r2SCAN run on interstitial diffusion of N along the (101) twin boundary of MnP-type NiSi (remark: not checked against measurements; a path might leave an antisite behind; some host atoms leave their sites in the lowest form) finished: migration barrier (along [010]) = 1.55 eV, migration barrier in the easiest direction minus the bulk's = 0.67 eV, migration barrier in the easiest direction minus the bulk's, plus the segregation energy = -0.97 eV
TASK run on N vacancy close to the GaN(0001)/Al₂SiO₅ interface, interface 1: Ga-polar GaN(0001) against Al₂SiO₅, site 1.5 Å into GaN with 4 Ga neighbours (remark: one site in one model; a charge may be bound only by the small cell; the same calculation in HSE06 missed its lab check) finished: effective correlation energy U (charge -1) = 1.88 eV, effective correlation energy U (charge -2) = -0.20 eV
PBEsol on HSE06 geometries run on magnesium oxide (MgO) in Fm3̄m, substitutional Ti impurity at the Mg site complexed with a Mg vacancy, charge +2, spin 1, about C2v symmetry, nucleus: Ti with 6 O at 1.88 to 2.10 Å, part of the defect, 4.58 Å from the atom with the most spin (remark: HSE06, which gave the structure, may spread the hole too far) finished: net spin on the atom (in its Voronoi cell) = -0.001 electrons
r²SCAN+rVV10 run on Co_6/AlN(101̄0) (clean surface), most stable structure that is 3D or stands on the surface finished: shortest Co-Co distance within the cluster = 2.27 Å, shortest distance to a surface N atom = 1.89 Å, net Bader charge on the cluster = -0.02 e, net Hirshfeld spin moment on the cluster = 12.2 μB, adhesion energy against the free cluster frozen in this shape (positive if bound) = 9.54 eV